{"formula": "Ca₂NiCuSn₄", "sg": "No. 38", "case": "(110)-oriented surface, 7.8 Å film", "xc": "DFT-HSE06", "density of states within about 0.2 eV of the Fermi level [states/eV per atom]": 0.483}
{"formula": "Co3AlSi5", "sg": "C2/c", "xc": "DFT-r2SCAN", "volume [Å³/atom]": 12.9}